Rb1 S1 Se2 Sn1 (#2), Te on the S site (TeS), 25% Te doping by RS-DDH → calculated largest eigenvalue gap in the neighborhood of the Fermi level 2.530 eV, calculated E_LUMO − E_HOMO 2.530 eV
ScGaAlN3 (P3m1) by B3LYP → calculated largest eigenvalue gap in the neighborhood of the Fermi level 2.955 eV, calculated E_LUMO − E_HOMO 2.955 eV
Ga5 In1 P6 (#25) by r²SCAN0 → calculated largest eigenvalue gap in the neighborhood of the Fermi level 3.040 eV, calculated E_LUMO − E_HOMO 3.040 eV
SrAuP (P213), Y substituting for Sr, 1 in 8 by HSE06 → calculated largest eigenvalue gap in the neighborhood of the Fermi level 1.011 eV, calculated E_LUMO − E_HOMO 0.000 eV